Computed values

Formula	Case	Theory	Remark	Result
polar orthorhombic (Pca21) Hf0.5Zr0.5O2 with La on 6.25% of the cation sites and Ta on 6.25% of the cation sites	-2% biaxially strained (001) film, disorder represented by a single Hf14Zr14La2Ta2O64 SQS, concerted polarization flip, polar and spacer layers exchanging roles	r2SCAN+rVV10	-	mean travel of the anions relative to the cations 0.586 Å; effective charge of an anion over its travel -2.04 e
the aqueous conversion of [Ca(C6H5O7)(OH)(H2O)3]²⁻ (distorted capped trigonal prismatic, singlet, ligand bound by 1 alcohol OH and 2 carboxyl O, protonated at coordinated alcohol O) to [Ca(C6H4O7)(H2O)5]²⁻ (capped trigonal prismatic, singlet, ligand bound by 1 alcohol O and 1 carboxyl O)	balanced by liquid water; ligand, in any protonation state: citrate	ωB97M-V/SMD//B3LYP-D4 with no outer waters	not checked against measurements	standard Gibbs energy change at 25 °C 26.2 kJ/mol